crystal & symmetry & system & functional & remark & result \\
\hline
amorphous In-Ga mixed oxide with a molar In-to-Ga ratio of 1:5 & - & O atom (bonded to 4 Ga; 3.28 Å from the defect) at interstitial H (charge -1; as H on metal; nearest metals Ga at 1.9 Å, In at 1.9 Å, Ga at 3.0 Å, Ga at 3.2 Å and Ga at 3.5 Å) & HSE06 on r²SCAN geometries & such values missed their lab check; a learned potential made the glass; usually not the lowest form at this charge; the sign means little, as η is near 1 & ¹⁷O quadrupole coupling constant (C_Q) 3.35 MHz \\
alpha-aluminum(III) oxide & R-3c & Na_Al, charge state -2, C3 symmetry & RPBE at r²SCAN's lattice & - & average Na–O bond length over 3 bonds to the defect Na 2.021 Å \\
(2×1)-reconstructed Si(100) surface with each dimer atom capped by a single Cl & - & etch step (*Si)2(*SiCl)SiCl + CF3(g) → (*Si)2SiCl(CF3) + *SiCl• (CF3• breaking the Si-Si dimer bond), A_cell = 1.18 nm² & transition-state theory on HSE06-D3(BJ)//r²SCAN+rVV10 & this method missed its lab check on barriers; a lower path may exist; semilocal DFT tends to lower or remove radicals' barriers & log₁₀[r(1 Torr, 25 °C)/s⁻¹] for reaction from the gas phase (r per free site) -13.0; log₁₀[r(1 Torr, 250 °C)/s⁻¹] for reaction from the gas phase (r per free site) -6.8; log₁₀[r(1 Torr, 600 °C)/s⁻¹] for reaction from the gas phase (r per free site) -3.3; log₁₀ of the surface reaction rate constant k (s⁻¹) from the adsorbed state at 25 °C -4.7; log₁₀ of the surface reaction rate constant k (s⁻¹) from the adsorbed state at 250 °C 2.0 \\
amorphous form of Ga2O3 & - & O atom (neighbours Ga at 1.89 Å (which has 5 O), Ga at 1.90 Å (4 O), Ga at 1.99 Å (5 O), Ga at 2.10 Å (4 O); 3.97 Å from the defect) at an O vacancy holding one H (charge -1; as H on metal; the missing O was bonded to 3 Ga; nearest metals Ga at 1.6 Å, Ga at 1.9 Å, Ga at 2.1 Å, Ga at 3.2 Å and Ga at 3.4 Å) & LAK on r²SCAN geometries & such values missed their lab check; a learned potential made the glass; metals trap two of the electrons & ¹⁷O quadrupole coupling constant (C_Q) 2.76 MHz; asymmetry parameter η of the electric field gradient tensor 0.41 \\
oxygen monovacancy in the near-interface region of HfO2/SiO2 on (001) Si0.75Ge0.25 under Si-matched in-plane strain & - & 0.7 Å into the amorphous SiO2 from interface 1, the upper (001) face of Si0.75Ge0.25 against SiO2, total charge 0, reaction: Si-Si + H2O → Si-OH + H-Si & HSE06 hybrid DFT & one path at one site in one model; not checked against measurements & energy of the reaction-path starting point relative to the neutral site and H2O at infinite separation 0.04 eV; transition-state energy, E_TS, with the bare neutral site and H2O in the gas phase as the energy zero 0.71 eV; FS energy referenced to the separated reactants, neutral site and gas-phase H2O -1.43 eV \\
monolayer of MoS2, then modified (S replaced by O: 8.6 per nm²) & - & recoil ejection of MoO from the surface, kick along the outward normal to the group MoO as a whole with ligands that it shared with its neighbours, which has 3 Mo-S, 2 Mo-O and 2 O-Mo bonds to the surface and whose Mo lies 1.63 Å below the highest atom, 1.40 nm² cell at 0 K, one trajectory after a recoil of 18.8 eV & r²SCAN molecular dynamics & - & normal component of the MoO kinetic energy after 9.37 fs 15.92 eV; normal component of the MoO kinetic energy after 19.89 fs 12.37 eV; normal component of the MoO kinetic energy after 30.86 fs 11.33 eV; normal component of the MoO kinetic energy after 42.6 fs 10.38 eV; normal component of the MoO kinetic energy after 55.1 fs 8.50 eV; normal component of the MoO kinetic energy after 68.93 fs 6.23 eV \\
gaseous Ru(C4H6)(CO)3 & - & name: (butadiene)tricarbonylruthenium & G0W0@ωB97X-D3(BJ)//ωB97X-D3(BJ) & not checked against measurements & binding energy of the occupied level numbered 13 from the HOMO, degenerate sets counted once 17.2 eV; binding energy of the occupied level numbered 14 from the HOMO, degenerate sets counted once 18.0 eV; binding energy of the occupied level numbered 15 from the HOMO, degenerate sets counted once 18.8 eV; binding energy of the occupied level numbered 16 from the HOMO, degenerate sets counted once 20.9 eV; binding energy of the occupied level numbered 17 from the HOMO, degenerate sets counted once 23.0 eV; binding energy of the occupied level numbered 18 from the HOMO, degenerate sets counted once 25.9 eV \\
monoclinic HfO2 & P21/c & interstitial Ta, in its lowest form at each charge & r2SCAN meta-GGA & not checked against measurements & acceptor ionization energy (0/1-) 4.23 eV; pressure derivative of the (0/-1) level position above the valence-band maximum 13 meV/GPa; pressure coefficient of the energy separation from the (0/-1) level up to the CBM -8 meV/GPa \\
CoSi2(111) without adsorbates, its outer trilayer consisting of one Co plane between two Si planes & - & W atom (bonded to O and 4 Cl, and to Si and Co of the surface) of intact adsorbed WOCl4, areal coverage of 0.91 per square nanometer & PBEsol ΔSCF on r²SCAN+rVV10 geometries & not checked against measurements; partly dissociated, with a bond stretched by over 18%; at best metastable, as a reacted form is lower; less sure for a transition metal in a compound & vacuum-referenced W 4f7/2 BE shift (WF of the adsorbate-free surface added) from W coordinated to O and 4 Cl in WOCl4 vapor -4.92 eV \\
Ti interstitial in a-HfO2 & - & charge state +1, E_F at midgap, averaged over the lowest-energy site of each cell & PBEsol on r²SCAN geometries & not checked against measurements; a learned potential made the glass; an electronic state is unsure; the glass settled further in some cells; charge or spin leaves the guest in some cells; this method may prefer other sites & solution energy with bulk titanium as the reference state -0.85 eV; solution energy with a gas-phase Ti atom as reference -6.67 eV \\
(101) face of alpha-cristobalite SiO2 carrying 4.9 hydroxyls per square nanometre as single silanols & - & C atom (bonded to 3 H and C; one of 10 alike) of intact adsorbed Sr(C5Me5)2, areal coverage of 0.61 per square nanometer & r²SCAN ΔSCF on r²SCAN+rVV10 geometries & its lab check passed, but had no case like this; at best metastable, as a reacted form is lower & binding energy E_b of the carbon 1s level with respect to the vacuum level of the surface without adsorbates (calibrated to one measured line) 289.12 eV \\
(CH3)3CNH2* → CH3C(CH2)(CH3)NH2* + H* on Ru(0001) precovered with 5.9 CH3/nm² & - & slab cell with a surface area of 1.02 nm² & optB88-vdW//rev-vdW-DF2 & the same calculation in rev-vdW-DF2 missed its lab check on clean surfaces' barriers; any barrier to entering the layer is left out & E_TS relative to the gas-phase reactant -0.16 eV \\
gas-phase dissociative electron attachment e⁻ + CoCp(OH2) → Co(OH2) + Cp⁻ & - & - & CCSD(T)//ωB97X-D3(BJ) & not checked against measurements; some of this molecule's thresholds have a large triples correction & thermochemical threshold E_th(0 K) 1.89 eV \\
N(CH3)2* + SiF2* formation from SiF2N(CH3)2* on the (210) plane of HfSi with a terminating Si layer (unit cell edges b < c < a) & - & - & rev-vdW-DF2 & - & nitrogen-silicon distance in the activated complex (bond being broken) 3.35 Å; ν_imag of the transition state (magnitude, slab frozen) 26 1/cm; net Bader charge of the adsorbate at the transition state -0.92 e; zero-point vibrational energy correction to the forward reaction barrier -0.06 eV \\
TS of the protolysis BBr(NH2)2(g) + NH3(g) → B(NH2)3(g) + HBr(g) & - & on the singlet potential energy surface & ωB97X-D3(BJ) & - & interatomic distance R(H-Br) of the incipient bond 2.25 Å; forming-bond H-Br Mayer BO 0.15 \\
amorphous Ta3N5 network & - & one H2 molecule, site of lowest insertion energy in one supercell, nearest atom of the unperturbed glass 2.58 Å from its center, tightest contact H–N 2.45 Å & PBE0-D3(BJ) on r²SCAN+rVV10 geometries & not checked against measurements; a learned potential made the glass; for the intact gas, which may also react with the glass & insertion energy (from the gas phase, negative when bound) 0.02 eV \\
orthorhombic molybdenum hemicarbide & Pbcn & Ir_i & r2SCAN meta-GGA & not checked against measurements; a lower, disordered structure isn't counted & E_sol(Ir) vs. bulk Ir 5.54 eV \\
aqueous cleavage of the Si-O bond of Si(CH3)3-OH (a cluster model of a low-k organosilicate) by OH⁻ & - & explicit solvation by 3 further H2O, 1 mol dm⁻³ etchant, by an associative mechanism & DLPNO-CCSD(T)/CBS//B3LYP-D4 plus ωB97M-V/SMD solvation & this method missed its lab check; the change with temperature is unreliable & log10(k_Eyring/s⁻¹) per bond at 80 °C with 1 mol/L etchant -0.4 \\
aqueous-phase H2O2 oxidation of the Ge-H bond in the Ge(GeH3)(OH)2-H cluster model of Ge & - & 1 M etchant, +3 explicit H2O, multi-step oxidation & PBE0-D3(BJ)/SMD//B3LYP-D4 & this method missed its lab check; in ωB97M-V/SMD it lies below a neighboring minimum, so is no barrier from that side & free energy of TS1 with respect to the isolated reactants at 25 °C (Ge–O formation with 2 H transfers) 79.2 kJ mol⁻¹ \\
otherwise unpassivated GaN(10-10) surface & - & reaction B(C2H5)3(g) + NH2* → NH(B(C2H5)2)* + C2H6(g) (exchange with a surface group; the two bonds swap partners) at a surface Ga atom, N-H at a neighbouring site, 1.32 nm² periodic surface cell & RPBE//r²SCAN+rVV10 & not checked against measurements & E_ads before reaction (negative = bound) -0.28 eV; ΔE_rxn from the separated reactants to the separated products -0.96 eV; energy of the adsorbed products relative to the separated reactants, before desorption -0.75 eV; E_des of the gaseous product -0.21 eV \\
unfunctionalized MgO(100) & - & ordered monolayer of the sulfonic acid C10H5F17O3S (R-SO3H → RSO3* + H*, R = 1H,1H,2H,2H-perfluorodecyl, H* on a surface anion), 2-molecule cell, 3.25 molecules/nm² & r²SCAN+rVV10 on rev-vdW-DF2 geometries & this kind of calculation missed its lab check; such changes were mostly too negative & work function change upon coating (vacuum level shift, no band bending) 1.73 eV \\
ZnSe (F-43m) with 6.25% of the Se atoms replaced by Sb (1.4×10²¹ cm⁻³) & - & periodic neutral impurities, r2SCAN lattice of the undoped host, spin-orbit coupling neglected & HSE06 on r²SCAN geometries & not checked against measurements; unreliable, as the coarse k-mesh may polarize the carriers falsely; its carriers are neither clearly free nor bound & M_tot per dopant 1 Bohr magnetons; spin magnetic moment at the Sb site 0.35 Bohr magnetons; magnetic moment on the nearest neighbors of Sb 0.09 Bohr magnetons \\
gaseous NO3 & - & name: the neutral radical of the nitrato ligand & G0W0@ωB97X-D3(BJ)//ωB97X-D3(BJ) & not checked against measurements & binding energy of the occupied level numbered 13 from the HOMO, degenerate sets counted once 35.1 eV \\
HBr + AlCl2(NH2)(H2O) reaction yielding NH3 + AlBrCl2(H2O) in water & - & pure water as a continuum only, non-dissociated solutes at 1 mol/L & PBE0-D3(BJ)/SMD//B3LYP-D4 & checked against only a few measurements & Gibbs free energy of reaction at 25 °C 6.6 kJ mol⁻¹ \\
gaseous SiMe2(iBu) & - & name: isobutyldimethylsilicon & binary-encounter-Bethe (BEB) theory on G0W0 levels//ωB97X-D3(BJ) & this method missed its lab check & peak electron-impact total ionization cross section (TICS) 22.4 Å² \\
an intermediate of the gas-phase ligand exchange InCl3 + BBr3 → InBrCl2 + BBr2Cl & - & singlet, with both the old and the new bonds & ωB97M-V//ωB97X-D3(BJ) & not checked against measurements & H − H(separated reactants) at 298 K -37.7 kJ mol⁻¹ \\
3C-carborundum & F-43m & Al_Si-C_Si complex, 3C polytype, charge 0, spin 1/2, about Cs symmetry, nucleus: C with 4 Si at 1.88 to 1.89 Å, 2.98 Å from the atom with the most spin, mean of 2 alike & r²SCAN on HSE06 geometries & - & ∫(ρ↑ − ρ↓) dV over the atom's Voronoi cell 0.052 electrons \\
gaseous RhF2(OH) & - & name: difluoro(hydroxo)rhodium & binary-encounter-Bethe (BEB) theory on G0W0 levels//ωB97X-D3(BJ) & not checked against measurements & peak electron-impact total ionization cross section (TICS) 9.69 Å²; energy of the electron-impact ionisation cross-section maximum 101 eV \\
zinc-blende ZnS & - & Si_i & r2SCAN meta-GGA & the guest may have taken a host atom's site; this charge state isn't settled & Bader charge of the Si atom in charge state +4 2.68 e; Bader charge of the Si atom in charge state +2 1.75 e; Bader charge of the Si atom in charge state -2 0.37 e \\
clean iridium (111) surface & - & ordered monolayer of the phosphonic acid C10H6F17O3P (R-PO(OH)2 → RPO3H* + ½ H2, R = 1H,1H,2H,2H-perfluorodecyl), 2-molecule cell, 3.14 molecules/nm² & optB88-vdW on rev-vdW-DF2 geometries & not checked against measurements; a thicker slab probably binds a little more strongly & grafting energy per molecule from the vapour onto the ungrafted surface (favourable when negative) -2.48 eV \\
CH3CH(CH3)OH* → CH3CH(CH3)O* + H* on Mo(110) precovered with 1.8 CH2CHCHCH2/nm² & - & slab cell with a surface area of 1.12 nm² & r²SCAN+rVV10//rev-vdW-DF2 & the same calculation in rev-vdW-DF2 missed its lab check on clean surfaces' barriers; the layer has a lower arrangement that the search missed; any barrier to entering the layer is left out & E_TS relative to the gas-phase reactant -0.63 eV \\
monoclinic (P21/c) Hf0.5Zr0.5O2 with N on 3.12% of the anion sites and compensating vacancies on 1.56% of the O sites & - & clamped to the polar phase's (111) plane at -2% biaxial strain, in its own lowest orientation, one quasi-random Hf16Zr16O61N2 cell & r²SCAN+rVV10 & the monoclinic phase is strongly distorted & ECN of Hf 6.4; mean bond length around Hf 2.113 Å; ECN of Zr 6.3; mean bond length around Zr 2.127 Å; ECN of O 3.3; mean bond length around O 2.123 Å \\